Simulation summary

wolframite NbInO₄ by a search for hops corrected in HSE06 (with a learned potential, which alone relaxed some or all structures) → HSE06 3D percolation barrier for interstitial H migration 0.95 eV